formula  space group  system  method  remark  result
the reaction (CH3)2NNH2* → CH3N(CH2)NH2* + H* on Mo(110) precovered with 10.7 NH per nm²  -  1.12 nm² cell  rev-vdW-DF2  this method missed its lab check on clean surfaces' barriers; it binds differently on the clean surface  energy of the transition state less that on the clean surface, both relative to the gas 1.63 eV
transition state for P penetration into the Si-terminated IrSi(011) surface  -  axes b < a < c, 1.3 P atoms/nm², between its most stable site up to 2.15 Å deep and that 2.15 to 4.3 Å deep  rev-vdW-DF2  a whole plane shifted sideways, so it may depend on the slab's size; the saddle leads to a state with a displaced host atom  height of P above the clean surface's top atoms -2.49 Å; distance from P to the nearest Ir 2.16 Å; distance from P to the nearest Si 2.47 Å; Bader charge of P 0.12 e
a-InGaZnO (In:Ga:Zn = 2:1:3)  -  In atom (bonded to 6 O at 2.09 to 2.36 Å), defect-free, quenched sample 5  HSE06 on r²SCAN geometries  such values missed their lab check, which had only other elements; a learned potential made the glass  quadrupole coupling C_Q of ¹¹⁵In -219 MHz
Ru(0001), with a quarter layer of O in hcp hollows (2×2)  -  C atom (bonded to H, 2 C and Ru; one of 4 alike) of intact adsorbed tricarbonyl(1,3-cyclohexadiene)ruthenium, coverage 0.99 per nm²  PBEsol ΔSCF on r²SCAN+rVV10 geometries  not checked against measurements  core-level C 1s binding-energy shift (relative to C bonded to H, 2 C and Ru in gaseous Ru(chd)(CO)3, a mean over 4 such atoms, after adding the adsorbate-free surface's work function) -1.24 eV
ferroelectric orthorhombic hafnium(IV) oxide  -  substitutional carbon impurity at the oxygen site, on the O site with 4 Hf neighbours at a mean 2.18 Å, net spin 1 μB at charge -1 and 0 μB at charge -2  DD-r²SCAN  such barriers missed their lab check, and real ones can be far lower  classical capture barrier from the configuration-coordinate curves (electron capture at charge -1) 1.12 eV; Marcus capture barrier (electron capture at charge -1) 1.10 eV; Marcus capture barrier (hole capture at charge -2) 1.42 eV
α-cristobalite SiO₂(101) with a single-silanol density of 4.9 nm⁻²  -  band of the bend of OH bonded to Si (mixed with the Si-O stretch of OH bonded to Si; the lower in wavenumber of 2 such; one mode per cell) at the reacting site before the step O-HfCl3* + NH3 → O-HfCl2(NH2)* + HCl (earlier: HfCl4 binds at O-H and loses Cl as HCl), 1.6 nm² cell  rev-vdW-DF2  such values missed their lab check in r2SCAN+rVV10  harmonic wavenumber 858 cm-1
amorphous InGaZnO₄ surface with 6.9 OH groups per nm²  -  band of the antisymmetric C-H stretch of CH2 bonded to C and N (2 modes per cell) at the reacting site before the step O-H* + O-SiH2(NEt2)* → (O)2SiH2* + HNEt2 (earlier: SiH2(NEt2)2 binds at O-H and loses NEt2 as HNEt2), 1.2 nm² cell  GGA-PBEsol  one small patch, and a learned potential made the glass  mean length of the stretching bonds 1.107 Å
process e⁻ + BCl₂(Me-amd)(g) → BCl₂(g) + Me-amd⁺(g, rearranged) + 2 e⁻  -  Me-amd: N,N'-dimethylacetamidinato  CCSD(T)//ωB97X-D3(BJ)  not checked against measurements  thermochemical threshold energy at 0 K 13.58 eV
Bi₃SbTe₆  R-3m  magnesium interstitial defect, an ordered alloy  DD-RSH-CAM + a hydrogenic model with r²SCAN's band mass  a lower state may be missing; spin-orbit coupling matters here, and is left out; this method missed its lab check  transition level above valence band (+2/+1) 0.56 eV; transition level below conduction band (+2/+1) 0.00 eV; transition level above valence band (+1/0) 0.56 eV; transition level below conduction band (+1/0) 0.00 eV
interstitial O in the near-interface region of the HfO₂/GaN(0001) system  -  4.4 Å into the amorphous HfO2 from interface 2, the N face, (000-1), of GaN against HfO2, bonded to 3 Hf + 1 O at charge 0, bonded to 4 Hf at charge -2  HSE  one site in one model; this method missed its lab check  isotropic O-17 hyperfine coupling of the atom with the most spin (charge state -1) -53.2 MHz
ZB indium monophosphide  -  tin–carbon complex (Sn_In–C_P), charge 0, atom: Sn with 1 C at 2.18 Å and 3 P at 2.57 Å, part of the defect  HSE06 ΔSCF on r²SCAN geometries  such values missed their lab check, which had only other elements; one k-point can split like atoms by about 0.3 eV  core-level Sn 3d binding-energy shift (relative to Sn on In's site at charge +1) -0.45 eV
pristine (-111) facet of m-ZrO₂  -  F atom (in F4W; bonded to W, and to Zr of the surface; F-W 1.99 Å, F-surface Zr 2.26 Å) of the adsorbed product of the step WF5* → WF4* + F* (earlier: WF6 dissociates at its bond to F), coverage 0.75 per nm²  r²SCAN ΔSCF on r²SCAN+rVV10 geometries  not checked against measurements; the product may have lower forms  core-level F 1s binding-energy shift (relative to F bonded to W in gaseous WF6) -2.65 eV; initial-state part of the F 1s shift (relative to F bonded to W in gaseous WF6) -1.49 eV; final-state (screening) part of the F 1s shift (relative to F bonded to W in gaseous WF6) -1.16 eV
bare Ta(110) facet  -  reaction Si2H6 → SiH3* + SiH3* (dissociative adsorption), 1.23 nm² cell  rev-vdW-DF2//r²SCAN+rVV10  not checked against measurements; other bonds change too  reaction energy (from the separated reactants to the product) -4.91 eV
reaction Al(dmap)I* → AlI* + dmap* on Al/Cu-terminated θ-CuAl2(101)  -  dmap: 1-dimethylamino-2-propoxide  harmonic transition-state theory on RPBE//rev-vdW-DF2  -  log10 of the forward rate constant in s⁻¹ (200 °C) 1.1; log10 of the forward rate constant in s⁻¹ (300 °C) 3.3; log10 of the forward rate constant in s⁻¹ (400 °C) 4.9; log10 of the backward rate constant in s⁻¹ (300 °C, per site at unit coverages) 7.4
Cl diffusion toward the bulk at the Al-terminated Al₃Ta(110) surface  -  1.4 Cl atoms/nm², from its most stable site on the surface to that 2.15 to 5 Å deep  BEEF-vdW on rescaled rev-vdW-DF2 geometries  not checked against measurements; the saddle leads to a state with a displaced host atom  overall barrier (without zero-point energy) 7.28 eV
hafnium zirconate (HfZrO₄)  Pc  substitutional carbon impurity at the oxygen site, polar orthorhombic phase, Hf and Zr in alternate (001) planes, charge +3, at a 4-fold site of O, C1 symmetry, local vibrational mode: the 2nd highest of 2, an asymmetric O-C-O stretch  r²SCAN  its lab check passed, but had no case like this  isotope shift of the harmonic wavenumber (¹³C in place of ¹²C at the defect's C) -25.5 cm-1
antiferrodistortive strontium titanium trioxide  -  substitutional technetium impurity at the titanium site, net spin 1 μB at charge +2 and 2 μB at charge +1  r²SCAN + one-dimensional multiphonon theory with HSE06 coupling  the carrier changes its orbital on the way; depends on the cell's size; may include a distortion of the host itself; from an extrapolated curve; other routes probably dominate; such values missed their lab check badly, and real capture can be far faster  direct multiphonon capture cross-section at 300 K (electron capture at charge +2) 2.5e-16 cm²
hafnium(IV) silicate (HfSiO₄)  I4₁/amd  fluorine–boron complex (F_O–B_Si), charge -1, spin 1/2, about Cs symmetry, nucleus: Si with 4 O at 1.65 to 1.70 Å, 2.55 Å from the atom with the most spin  r²SCAN on HSE06 geometries  this charge is never the stable one; the isotropic part lacks core polarization  isotropic ²⁹Si hyperfine coupling a -126 MHz; axial ²⁹Si hyperfine coupling b (A∥ = a + 2b) -15.8 MHz
aqueous cleavage of the Si-O bond of SiF-O at a corner of the cube Si8O12, whose other corners bear H (a cluster model of SiO2) by OH⁻  -  3 further explicit waters, etchant at 1 mol/L, associative path  PBE0-D3(BJ)/SMD//B3LYP-D4  this method missed its lab check  Gibbs energy of the reactant complex relative to the separated reactants (25 °C) 39.0 kJ/mol; Gibbs energy of the first transition state relative to the separated reactants (Si-O forms, 25 °C) 59.2 kJ/mol; Gibbs energy of the intermediate relative to the separated reactants (adduct, 25 °C) -21.3 kJ/mol; Gibbs energy of the second transition state relative to the separated reactants (Si-O breaks, 25 °C) 14.1 kJ/mol; Gibbs energy of the product complex relative to the separated reactants (25 °C) -33.7 kJ/mol
reaction Co(iPr-amd)2* → Co(iPr-amd)* + iPr-amd* on Si-terminated CoSi2(111) precovered with 2.0 N(CH3)2 per nm²  -  1.49 nm² cell, iPr-amd: N,N'-diisopropylacetamidinate  harmonic transition-state theory on optB88-vdW//rev-vdW-DF2  the same calculation in rev-vdW-DF2 missed its lab check on clean surfaces' barriers; a lower path may have been missed; only an estimate, as no saddle converged; may be too fast, as any rise to the separated fragments isn't counted  log10 of the forward rate constant in s⁻¹ (200 °C) 3.1; log10 of the forward rate constant in s⁻¹ (300 °C) 4.3; log10 of the forward rate constant in s⁻¹ (400 °C) 5.1; log10 of the reaction probability per collision from the gas (300 °C, if the layer doesn't block it) -0.4
reaction of VOCl₃ with Si₂Cl₆ to form VO(SiCl₃)Cl₂ and SiCl₄ in the gas phase  -  -  r²SCAN-D4//ωB97X-D3(BJ)  not checked against measurements; a species has a lower, rearranged form  reaction enthalpy at 298 K 36.0 kJ/mol
the reaction MoCl4(g) + 10 SiH2Cl2(g) → MoSi2(s) + 8 SiHCl3(g) + 6 H2(g)  -  -  r²SCAN+rVV10//rev-vdW-DF2  this method missed its lab check, putting depositions too far uphill  electronic reaction energy -4.67 eV; reaction free energy with each gas at 1 bar (200 °C) -5.68 eV; reaction free energy with each gas at 1 bar (300 °C) -5.85 eV; reaction free energy with each gas at 1 bar (400 °C) -6.03 eV
Ti  P63/mmc  free-standing 0.23 nm thick (0001) film, 1 atomic layer, 300 K, current along [1-100]  r²SCAN  not checked against measurements; magnetic here, unlike the bulk, perhaps spuriously  ballistic conductance per width 5.00 G₀/nm; ballistic conductance per cross-sectional area 1.67 ×10¹⁵ S/m²; ratio to the bulk's ballistic conductance per area 2.81; ratio to the bulk's conductivity (at the same constant relaxation time) 4.05; share of the ballistic conductance in the majority spin channel 75 %
theta-Al2O3  C2/m  S migration by the interstitial mechanism, path: the lowest for long-range travel along one line, charge 0  GGA-PBEsol  not checked against measurements  lowest principal value of the saddle's elastic dipole less the ground state's orientation average (positive if it expands the crystal) -1.9 eV; middle principal value of the saddle's elastic dipole less the ground state's orientation average (positive if it expands the crystal) -1.1 eV; highest principal value of the saddle's elastic dipole less the ground state's orientation average (positive if it expands the crystal) 12.1 eV
the gas-phase ion-pair formation e⁻ + AlMe2(CH2SiMe3) → AlMe(CH2SiMe3)⁺ (rearranged) + CH3⁻ + e⁻  -  -  CCSD(T)//ωB97X-D3(BJ)  not checked against measurements  thermochemical threshold energy at 0 K 9.22 eV
gaseous TaCl4(Me-amd)  -  name: tetrachloro(N,N'-dimethylacetamidinato)tantalum  G0W0@ωB97X-D3(BJ)//ωB97X-D3(BJ)  not checked against measurements  binding energy of occupied level 25 (counted from the highest, with levels of like energy grouped) 30.4 eV
MgAl2O4  Fd-3m  spinel structure, in shear on (111) along [1-10], other stresses relaxed  r²SCAN  past the first instability in r2SCAN  volume change (at 28% shear strain) -2.6 %; volume change (at 31.5% shear strain) -2.7 %; volume change (at 35% shear strain) -2.5 %; volume change (at 38.5% shear strain) -1.8 %; volume change (at 42% shear strain) -0.8 %; volume change (at 43.8% shear strain) -0.3 %
Me-amd* → CH₃NC(CH₃)NCH₂* + H* on Cu(111)  -  Me-amd: N,N'-dimethylacetamidinate  rev-vdW-DF2  -  C-H distance in the transition state (breaking bond) 1.85 Å; magnitude of the transition state's imaginary frequency (rigid slab) 567 cm-1; net Bader charge on the adsorbate in the transition state -0.50 e; zero-point correction to the forward barrier -0.20 eV
c-elemental silicon  -  chlorine interstitial defect, charge 0, spin 1/2, about C2 symmetry, nucleus: Si with 1 Cl at 2.17 Å and 3 Si at 2.31 to 2.37 Å, with the most spin, mean of 2 alike  r²SCAN on HSE06 geometries  the cell is far too small for this state; sensitive to the k-mesh  net spin on the atom (in its Voronoi cell) 0.070 electrons
a shorted capacitor of wurtzite AlN (0001) between Ru(0001) electrodes  -  8 cation planes thick, hcp Ru strained to fit the film, abrupt single-domain model, with 1/3 H added for each outermost cation at its top interface, polarized away from the top interface  RPBE on r²SCAN+rVV10 geometries  not checked against measurements; includes any change in the interface's reconstruction  energy change from the stoichiometric interface (relative to H2 at 0 K, uncorrected) 0.61 eV per H added
metal-ferroelectric-metal stack of (001)-oriented P4mm PbZr₀.₅Ti₀.₅O₃ and Pd(001) electrodes at zero bias  -  17 cation planes thick, ending in (Zr,Ti)O2, ordered alloy, fcc Pd strained to fit the film, abrupt single-domain model, planes counted from the interface that the polarization points away from  r²SCAN+rVV10  not checked against measurements  density of states at the Fermi level in cation plane 1 0.046 per eV per cation; density of states at the Fermi level in cation plane 2 0.0052 per eV per cation; density of states at the Fermi level in cation plane 3 0.0010 per eV per cation; density of states at the Fermi level in cation plane 4 0.00021 per eV per cation; density of states at the Fermi level in cation plane 5 2.3e-05 per eV per cation; density of states at the Fermi level in cation plane 6 1.4e-05 per eV per cation
short-circuited Rh(111)/wurtzite Al₀.₈₆B₀.₁₄N(0001)/Rh(111) capacitor  -  8 cation planes thick, ordered alloy with zigzag chains of the rarer cation, fcc Rh strained to fit the film, abrupt single-domain model  r²SCAN+rVV10  the same calculation in HSE06 missed its lab check  electron barrier (interface that the polarization points away from) 3.73 eV; electron barrier (interface that the polarization points toward) 2.82 eV; hole barrier (interface that the polarization points away from) 1.32 eV; hole barrier (interface that the polarization points toward) 2.23 eV